Computed values

[r2SCAN+rVV10] K4HfSe4 (space group P4_2/nmc, no. 137): shear modulus = 8 GPa, Young's modulus = 20 GPa
[r²SCAN] CsRh2As2 (space group I4/mmm, no. 139): shear modulus = 35 GPa, Young's modulus = 85 GPa
[r2SCAN+rVV10] La2SnS5 (space group Pbam, no. 55): shear modulus = 40 GPa, Young's modulus = 104 GPa
[r2SCAN+rVV10] Y5Pd2Te2 (space group Cmce): shear modulus = 23 GPa, Young's modulus = 63 GPa